Simulation summary

At the ωB97M-V//ωB97X-D3(BJ) level, gaseous WF5(NEt2) (name: (diethylamido)pentafluorotungsten) shows a W(5d) character of the attached electron's orbital at the anion's equilibrium geometry of 70 %, a F(2p) character of the attached electron's orbital at the anion's equilibrium geometry of 21 %, a fraction of the excess-electron orbital not spanned by the occupied free-atom shells at the anion equilibrium geometry of 6 % and an excess-electron orbital RMS radius (optimised anion) of 1.4 Å.